## ordered Sb$_2$S$_{0.5}$Se$_{2.5}$, neutral Se vacancy defect (site 2 of 3) in a sheet, 20-atom simulation cell
DFT-PBEsol results
thickness between the outermost atoms: 6.740 Å
average nearest-neighbor outward relaxation at the defect site: -0.068 Å
displacement d$_{max}$ of the most displaced host atom: 0.143 Å

## Na$_3$BSeS$_2$ in C2/c, monoclinic
PET-OMat-S (machine-learned potential) results
speed of sound (shear waves, polycrystal): 2.139 km/s
Debye temperature from elastic constants: 249.3 K

## PdSb$_2$ (palladium diantimonide) in Pa$\bar{3}$, cubic, (111) slab, 11.2 Å thick layer
WC results
electron work function: 4.4 eV

## Ni$_2$B (dinickel boride) in I4/mcm, tetragonal, (101) slab, 4.9 Å thick layer
PET-OMat-S (machine-learned potential) results
surface energy γ: 2.3 J/m2

## trigonal tellurium in P3$_1$21, trigonal, Bi substitutional, 1-in-27 replacement
DFT-PBEsol results
remark: doubtful: the k-mesh, or the interpolation on it, may be too coarse
a: 4.404 Å
lattice parameter c: 5.828 Å
average nearest-neighbor distance at the 2-coordinate dopant site: 2.981 Å
lattice volume change on a per-atom basis: -0.255 %

## Y4As2Se3 in P-6m2
PET-MAD-S 1.6 (machine-learned potential) results
formation energy from the elements: -1.7 eV atom⁻¹

## ordered In$_{0.25}$Ga$_{0.75}$P$_{0.75}$As$_{0.25}$ in P3m1, trigonal, neutral As vacancy defect, 32-atom simulation cell
DFT-PBEsol results
average nearest-neighbor outward relaxation at the defect site: -0.134 Å
displacement d$_{max}$ of the most displaced host atom: 0.223 Å

## half-Heusler LiInSn, In-site Pb, 1-in-8 replacement
PW91 results
density of states within about 0.4 eV of the Fermi energy: 0.202 states/eV per atom

## ordered HfS$_{0.5}$SeTe$_{0.5}$ in Cm, monoclinic, 2D sheet, 1-layer
PBE+D3(BJ) results
electron work function: 4.8 eV

## V in Im-3m, (110) surface, 6.4 Å film
PET-MAD-S 1.6 (machine-learned potential) results
surface energy γ: 2.7 J/m2
lab value: V (bcc, Im-3m): mean surface energy 2.5 J/m²

## NiAs-type chromium antimonide, (11$\bar{2}$0) slab, 4.0 Å thick layer
DFT-r2SCAN results
net magnetic moment μ: 1.5 μB/atom

## Ge2PBr in Pmn21, sheet, 2 layers
rev-vdW-DF2 results
electron affinity (EA): 4.5 eV

## ordered Ge$_{0.4}$Si$_{0.6}$ in C2/m, monoclinic, (001) slab, H-passivated thin film, t = 10.7 Å
HSE06@PBE results
valence band maximum below the vacuum level: 5.2 eV

## ordered In$_{0.2}$Ga$_{0.8}$As in Cm, monoclinic, As-site C (site 2 of 5), 1-in-15 replacement
DFT-r2SCAN results
remark: doubtful: it includes the strain energy of another functional's geometry
ΔE$_{sub}$: 2.3 eV

## C (carbon), P substitutional in a sheet, 1-in-32 replacement
DFT-r2SCAN results
a: 2.471 Å
thickness between the outermost atoms: 1.250 Å
average nearest-neighbor distance at the 3-coordinate dopant site: 1.746 Å
relative change in area per atom: 1.083 %

## ordered W$_{0.5}$Mo$_{0.5}$Te$_{1.5}$S$_{0.5}$, 2D sheet
PET-OMat-S (machine-learned potential) results
formation energy from the elements: -0.3 eV atom⁻¹